{"compound": "freestanding (101)-oriented ZrO2 thin film 8 cation layers thick, cut from the ferroelectric orthorhombic Pca2_1 phase", "system": "polar direction c, 37 Å² surface cell with 1 H⁺ attached to the negative face and 1 NH2⁻ to the positive face", "method": "r²SCAN on r²SCAN+rVV10 geometries", "remark": "not checked against measurements; the bare film is only metastable", "energy change from the bare film (per pair of charges put on the faces, taking up NH3, negative if favorable) [eV]": -2.503}